First-principles data

At the HSE06 level, an aluminum atom occupying a silicon lattice site in ordered Ge₀.₂₅Si₀.₇₅ [P4̄m2] (an ordered alloy, on the 2g site with 2 Si + 2 Ge neighbours at a mean 2.38 Å, with the pure elements as reservoirs) (remark: not checked against measurements) shows an E_form (E_F at midgap) of 0.56 eV, a most stable charge state with the Fermi level at midgap of -1 e, a defect formation energy of the 0 charge state for E_F at the valence band edge of 0.83 eV and a defect formation energy of the -1 charge state for E_F at the valence band edge of 1.02 eV.

According to optB88-vdW//r2SCAN+rVV10, the reaction N-H* + HfCl4 → N-HfCl3* + HCl at a full inhibitor layer of pivalic acid (bound by tBuCOOH + NH2* → C5H9O2* + NH3; 3.4 per nm²) on amorphous Si₃N₄ with 4.3×10¹⁴ cm⁻² NH₂ and 4.3×10¹⁴ cm⁻² NH (1.16 nm² cell) (remark: not checked against measurements; from a constrained structure, not a true saddle; its edge-sharing tetrahedra may be unusually reactive; one patch of a glass that a learned potential made; the slab has a lower form) has a TS energy relative to separated reactants of 3.30 eV, an activation barrier relative to the adsorbed state of 3.81 eV and a TS energy on the inhibited surface relative to that on the uninhibited surface, each at its best site of 4.53 eV.

At the ωB97M(2)//PBE0-D3(BJ) level, the gas-phase reaction Sn(OEt)4 → Sn(OH)(OEt)3 + C2H4 (remark: not checked against measurements) shows a molar enthalpy of reaction, Δ_rH_m, at 298 K of 58.7 kJ mol⁻¹.

At the RPBE//rev-vdW-DF2 level, the reaction of adsorbed Ti(NH₂)I to give adsorbed Ti(HI)(NH) on a slab of TiN(100) terminated by N/Ti (remark: this method puts whole depositions too far uphill) shows a reaction energy E_rxn, non-interacting separate adsorbates of 2.53 eV.

According to HSE06, monoclinic P21/c HfO₂ co-doped with Ga (12.5%) and Ta (12.5%) on the cation sublattice (stress-free, one quasi-random Hf24Ga4Ta4O64 cell) (remark: not checked against measurements) has a min(a_pc, b_pc, c_pc) of 5.080 Å, an intermediate pseudocubic lattice constant of 5.091 Å and a longest pseudocubic lattice parameter of 5.304 Å.

According to HSE06, an As DB (AsGaIn back-bonded) near Al₂O₃/In₀.₅Ga₀.₅As(001) with As termination (1.3 Å into the In0.5Ga0.5As from interface 1, the upper As-terminated (001) face of In0.5Ga0.5As against Al2O3, total charge 0, reaction: As-H + HF → As-F + H2) (remark: one path at one site in one model; an end point may not be fully relaxed; the path dips below its start; not checked against measurements) has an IS energy vs. isolated neutral passivated site + HF(g) of 0.09 eV.

According to r2SCAN+rVV10, a surface Si atom (bonded to 4 Ti, and to 2 C and W of the adsorbate; 0.2 Å above the adsorbate-free surface's top heavy atom) beside intact adsorbed W(CO)6 on bare (001) surface of C54-TiSi₂ (coverage 0.64 per nm²) (remark: the thin slab distorts; the surface is metastable, as it has a lower form; at best metastable, as a reacted form is lower) has a distance from Si to its nearest bonded Ti neighbour of 2.63 Å, a longest Si–Ti bond length of 2.88 Å, a shortest surface–adsorbate Si–C distance of 1.98 Å, a length of the longest silicon–carbon bond to the adsorbed species of 2.03 Å and an interatomic distance of the Si-W bond (substrate to adsorbate) of 2.67 Å.

According to HSE06-D3(BJ)//r2SCAN+rVV10, gaseous GaF2I (remark: only r2SCAN+rVV10 has a lab check's verdict) has an association energy of two monomers per dimer, negative if bound of -1.61 eV.

According to B3LYP-D4/C-PCM, hydrolysis of the Si–Ge bond in the SiGe cluster model Si(OH)₃-GeH₃ by H2O in aqueous solution (3 further explicit waters, in pure water, associative path) (remark: this method missed its lab check; ωB97M-V's barriers for Ge and SiGe are far above those from measured etch rates) has a ΔG(lower → upper point) at T = 25 °C using the barrier-determining pair from ωB97M-V of 87.2 kJ mol⁻¹.

At the scalar-relativistic r2SCAN level, an isolated neutral Al–Sb atom pair (lowest electronic state found) shows an energy separation of the two lowest-lying electronic configurations found at an internuclear distance of 2.4 Å of 0.50 eV.

At the r2SCAN with semicore states level, an O atom (bonded to 1 In and 3 Zn at 1.90 to 2.21 Å) in In-Ga-Zn oxide (amorphous, 5:1:3 metal atomic ratio) (defect-free, quenched sample 1) (remark: such values missed their lab check; a learned potential made the glass) shows a ¹⁷O QCC (C_Q) of -2.52 MHz.

At the HISS level, V_O with 2 added H near the a-Al₂O₃/a-In₃GaZn₂O₈ interface (0.4 Å into the amorphous Al2O3 from interface 2) (remark: one site in one model; a nearby site is lower; a lower state of another sort isn't counted; includes a wider rearrangement of the stack; a lower structure may be missing; the passivant doesn't stay bonded at the defect; the defect moves or rebonds away from this site; its depth differs with its charge; not checked against measurements) shows an energy of reaction for passivation, atoms referenced to H₂ molecules, Fermi energy at midgap of a-In₃GaZn₂O₈ (negative = exothermic) of -2.18 eV.

At the HISS level, a Ge DB backed by three Ge atoms near the Ge(001)/GeO₂ interface (0.9 Å into the Ge from interface 1, total charge 0, reaction: Ge-H + H′2 → Ge-H′ + HH′) (remark: one path at one site in one model; not checked against measurements) shows an activation energy of the forward reaction of 3.14 eV, a reverse barrier of 3.18 eV and a reaction energy of -0.04 eV.

At the HSE06 level, an oxygen atom occupying a phosphorus lattice site in zinc-blende indium(III) phosphide (charge 0, spin 1/2, about Td symmetry, nucleus: In with 4 P at 2.56 to 2.58 Å, 6.38 Å from the atom with the most spin, mean of 12 alike) (remark: the isotropic part lacks core polarization) shows a principal ¹¹⁵In hyperfine coupling constant of smallest magnitude of 77.9 MHz, a principal ¹¹⁵In hyperfine coupling constant of intermediate magnitude of 78.7 MHz and a ¹¹⁵In hyperfine A-tensor eigenvalue with the largest absolute value of 87.1 MHz.

According to rev-vdW-DF2//r2SCAN+rVV10, Et2S adsorbed on α-cristobalite SiO2(101) with 4.9 single silanols per nm² (coverage 0.61 per nm², intact) (remark: the same calculation in r2SCAN+rVV10 missed its lab check) has an adsorption energy E_ads (negative = exothermic) of -0.71 eV.

At the scalar-relativistic r2SCAN level, an isolated neutral N–In atom pair (lowest electronic state found, classical scattering by the repulsive part of the potential, by centre-of-mass energy) (remark: not checked against measurements) shows a momentum-transfer cross section at 100 eV of 2.79 Å², a momentum-transfer cross section at 300 eV of 1.63 Å², a momentum-transfer cross section at 1000 eV of 0.812 Å² and a momentum-transfer cross section at 3000 eV of 0.362 Å².

At the optB88-vdW//r2SCAN+rVV10 level, the reaction C2H5O* + H2O → EtOH + OH* at a full inhibitor layer of ethanol (bound by EtOH → C2H5O* + ½ H2; 5.9 per nm²) on pristine Mo(110) (1.54 nm² cell) (remark: r2SCAN+rVV10 missed its lab check on layers' densities and losses; a barrierless path may exist; the reference surface relaxed to a lower form) shows a TS energy relative to separated reactants of -0.46 eV.

At the transition-state theory on rev-vdW-DF2 on r2SCAN+rVV10 geometries level, one Cl2 molecule in organosilicate glass (SiCOH) with two methyl groups to three Si (modelled as Si27C18O45H54) (remark: not checked against measurements; the glass is a bond-switching model; for the intact gas, which may also react with the glass; uncertain by an order of magnitude or more; a real film may be far more permeable; in some cells a lower path may be missing, or the top is approximate, as no saddle converged, or what the saddle joins is unconfirmed) shows a base-10 logarithm of the dilute-gas permeability P in mol/(m s Pa) at 200 °C, median across 5 cells of -20.5 and a base-10 logarithm of the dilute-gas permeability P in mol/(m s Pa) at 400 °C, median across 5 cells of -19.0.

At the r2SCAN-D4/SMD//B3LYP-D4 level, hydrolysis of the Ge–Si bond in the SiGe cluster model GeF₃-SiH₃ by H2O in aqueous solution (3 further explicit waters, in pure water, an alternative to the lowest path found, associative path) (remark: this method missed its lab check; ωB97M-V's barriers for Ge and SiGe are far above those from measured etch rates) shows an overall free-energy barrier ΔG‡ (25 °C, largest climb from the reactants or any earlier minimum) of 163.3 kJ mol⁻¹.

According to HSE06 on r2SCAN+rVV10 geometries, polar orthorhombic (Pca21) ZrO2 with Ca on 6.25% of the cation sites and compensating vacancies on 3.12% of the O sites (stress-free, one quasi-random Zr30Ca2O62 cell, uniform polarization reversal with oxygen crossing the cation planes, through Pbcm) (remark: the polar phase is strongly distorted) has a computed electronic band gap (at the transition state) of 4.71 eV.

At the r2SCAN level, Mo on W's site at the coherent twin boundary on (112) in wolfram [Im3̄m] shows a molybdenum Bader net charge at the nearest site to the fault plane of 0.18 e, a d_min(Mo–X) at the site nearest the fault plane, X = any neighboring atom of 2.742 Å, a QTAIM charge of Mo at a site remote from the fault of 0.17 e, a distance between Mo and its closest neighboring atom, far from the fault of 2.743 Å and a relaxation volume far from the fault of -0.3 Å3.

According to r2SCAN, O trapped at a vacancy in hafnium metal [P6₃/mmc] (O next to 5 Hf, including the vacancy's formation, O taken from O2 gas) (remark: not checked against measurements; a site further from the vacancy may bind it more) has a solution energy without ZPE correction of -3.53 eV and a solution energy E_sol including zero-point energy of -3.50 eV.

At the PBEsol ΔSCF on r2SCAN+rVV10 geometries level, a surface O atom (bonded to 2 Zn, and to In of the adsorbate; 0.2 Å above the adsorbate-free surface's top heavy atom) beside the adsorbed product of the step O-InMe2* + H2O → O-InMe(OH)* + CH4 (earlier: InMe3 binds at O-H and loses Me as CH4) on hydroxylated wurtzite ZnO(0001), with 5.6 bridging OH per nm² (coverage 0.92 per nm²) (remark: its lab check passed, but had no case like this; the slab has an unscreened polarization field; the slab's own field lowers the top's lines by roughly 0.2 eV against the substrate's; the product may have lower forms) shows an O 1s binding energy (referenced to the vacuum level of the adsorbate-free surface, calibrated to one measured line) of 532.64 eV and a XPS chemical shift of O 1s from the substrate component of -0.89 eV.

According to ωB97M-V//ωB97X-D3(BJ), gaseous InCl2(dmae) (name: dichloro(2-dimethylaminoethoxo)indium) has an O 2p character of the orbital vacated on vertical ionization of 75 %, a H 1s character of the orbital vacated on vertical ionization of 12 %, a C 2p character of the orbital vacated on vertical ionization of 5 % and an RMS radius of the orbital vacated by vertical ionization of 1.5 Å.

According to PBEsol, the P21/c monoclinic phase of Hf₀.₅Zr₀.₅O₂ with Co dopants at 3.12% of cation sites and charge-neutralizing O vacancies at 1.56% of sites (stress-free, one quasi-random Zr16Hf15CoO63 cell) (remark: not checked against measurements) has a one third of the trace of the optical dielectric tensor of 5.15.

According to PBE0-D3(BJ), gaseous PtO has an energy of the broken-symmetry singlet relative to the triplet of 32.3 kJ/mol.

According to r2SCAN, an O atom (bonded to 1 Ga and 3 Zn; 3.24 Å from the defect) at an O vacancy holding two H (charge +2; as one H on metal and a hydroxyl; the missing O was bonded to 3 In and 1 Zn; nearest metals In at 2.0 Å, In at 2.3 Å, In at 2.4 Å, Zn at 2.4 Å and Zn at 3.0 Å) in amorphous InGaZnO4 (remark: such values missed their lab check; a learned potential made the glass) has a ¹⁷O QCC (C_Q) of -2.35 MHz and a quadrupolar asymmetry of 0.62.

According to rev-vdW-DF2, gaseous Cl5Sb in the saturated vapor over solid Sb2Cl10 (SMILES [Cl][Sb-]1([Cl])([Cl])([Cl])[Cl+][Sb-]([Cl])([Cl])([Cl])([Cl])[Cl+]1) (molecular crystal, space group P21/c, 4 formula units per primitive cell) (remark: this method missed its lab check on differences between like compounds; melting and decomposition are ignored; this functional's sublimation energies depend on the pseudopotentials) has a mol. frac. at temp. where VP is 1 Torr of 1.

According to PBE0-D3(BJ)/SMD//B3LYP-D4, the breaking of the P-F bond on acid hydrolysis of the [PH(O)₂-F]⁻ anion by H₃O⁺ in water (3 further explicit waters, etchant at 1 mol/L, associative path) (remark: this method missed its lab check; the change with temperature is unreliable; probably too high, as the hydronium must stay beside the bond) has a lg(k/s⁻¹) per bond from Eyring theory at 80 °C and c(etchant) = 1 mol/L of -1.2 and a lg(k/s⁻¹) per bond from Eyring theory at 160 °C and c(etchant) = 1 mol/L of -0.4.

According to LDA on r2SCAN+rVV10 geometries, a vacancy of O at the 180° domain wall on (010) in polar orthorhombic (Pca21) HfO2 (with the tetragonal pattern reversed and the polar layers in register, which is locally Pbca, charge 0, defect at (0.25, 0.75, 0.25) of the non-polar parent's cell, 3-fold O site, one defect per 53 Å² of wall, wall moving with oxygen staying in its cation tetrahedron) (remark: not checked against measurements) has a barrier to the wall stepping through the defect in the more favourable direction of 1.773 eV, a domain-wall step barrier through the defect, harder direction of 1.835 eV, an overall energy barrier for the domain wall to pass the defect, easier direction of 1.991 eV, a largest overall uphill energy for the domain wall to get past the defect, harder of the two directions of 1.991 eV and an energy barrier for moving the defect-free domain wall over the same wall area of 1.975 eV.

According to r2SCAN+rVV10 on rescaled rev-vdW-DF2 geometries, Al substituting for one Si atom 2.1 Å beneath the Ru/Si-terminated (110) surface of CsCl-type RuSi (remark: the same calculation in rev-vdW-DF2 missed its lab check on pure metals) has an Al-for-Si substitution energy vs. solid aluminum and silicon of -0.46 eV and a ΔE_seg (this site minus the equivalent site at 4.2 Å depth) of 0.13 eV.

At the PBE0-D3(BJ)//ωB97X-D3(BJ) level, the reaction LaCl(g) + e⁻ → La⁺(g) + Cl⁻(g) + e⁻ (remark: not checked against measurements; a ground state's spin is unsure; an atom's spin-orbit lowering may be too small) shows a thermochemical threshold at 0 K of 7.06 eV.